formula & space group & system & method & remark & result \\
\hline
Rh2NiZn3 (10-10) & P-3m1 & 7.2 Å thick & r2SCAN meta-GGA & - & average nearest-neighbor distance 2.478 Å; z_max − z_min of the slab's atomic positions 5.968 Å; shortest interatomic distance 2.367 Å \\
Mn2Ga2Si (0001) & P-3m1 & 14.9 Å thick & r2SCAN meta-GGA & - & E_surf 1.54 J/m^2 \\
Ca5Pd4Au (110) & P4/mmm & 9.9 Å thick & DFT (PBEsol) & - & E_surf 0.78 J/m^2 \\
Mg5AgZn2 & Fmmm & V_Ag⁰ defect, 32-atom host supercell, chemical potentials taken from the elemental phases & TM & doubtful: it includes the strain energy of another functional's geometry & ΔEf 0.97 eV \\